Calculated properties

compound & symmetry & case & method & result \\
\hline
SiSe2 & I-42d & As on Se's site & r²SCAN, against HSE06's band edges & donor level below the CBM 2.87 eV; acceptor CTL w.r.t. VBM 1.63 eV; depth of the defect's deepest level from the nearer band edge 1.63 eV; acceptor PL peak energy 1.40 eV; classical capture barrier 1.35 eV \\
YLaSe$_3$ & Fddd & (010)-oriented surface & r²SCAN+rVV10 & ionization potential (IP) 5.18 eV \\
Co$_5$Fe & Cmmm & - & DFT-r2SCAN & formation energy -0.07 eV atom⁻¹ \\
FeB-type ThSi & - & - & DFT-r2SCAN & total magnetic moment per atom 0.00 μB/atom \\